Calculated properties

Hafnium replacing zirconium (13-fold site) in Fe2Zr3Si4 (space group C2/m) (1 out of 9) was studied in r2SCAN, where its DOS within ~0.4 eV of EF equals 0.502 states/eV per atom.